r²SCANh gives SrFe2ScAsO3 [No. 107] a largest atomic moment of 3.24 μB, a magnetisation of 0.00 T and a lead of parallel spins over the best other order of -55 meV per magnetic atom.
r²SCAN+U+rVV10 predicts that Co3O2(TeO3) [No. 2] has a largest atomic moment of 2.62 μB, a magnetisation of 0.08 T and a lead of parallel spins over the best other order of -56 meV per magnetic atom.
r²SCANh gives MoPO4 [P-1] a largest atomic moment of 1.33 μB and a magnetisation of 0.00 T.
r2SCAN predicts that InOsO4 [No. 18] has a largest atomic moment of 1.14 μB, a magnetisation of 0.00 T and a lead of parallel spins over the best other order of -203 meV per magnetic atom.
r2SCAN gives PtV4N3 [No. 194] a largest atomic moment of 0.97 μB, a magnetisation of 0.00 T, a size of the spin polarisation at Fermi level of 0.00 % and a lead of parallel spins over the best other order of -46 meV per magnetic atom.
r2SCAN gives AgInO(AsO4) [No. 2] a largest atomic moment of 0.46 μB, a magnetisation of 0.00 T and a lead of parallel spins over the best other order of -7 meV per magnetic atom.
r2SCAN gives NaGeRuO5 [No. 15] a largest atomic moment of 1.36 μB, a magnetisation of 0.00 T and a lead of parallel spins over the best other order of -185 meV per magnetic atom.
r2SCAN predicts that SrW2Ni [No. 11] (remark: the magnetic order is undecided) has a largest atomic moment of 0.19 μB, a magnetisation of 0.00 T, a size of the spin polarisation at Fermi level of 0.00 % and a lead of parallel spins over the best other order of -2 meV per magnetic atom.